HfZr2SeS5, two-dimensional crystal by DFT (PBEsol) -> ionization potential 6.18 eV
Hf2ZrS6 in P-31m, two-dimensional crystal, number of layers: 2 by HSE06@PBE -> ionization potential 6.88 eV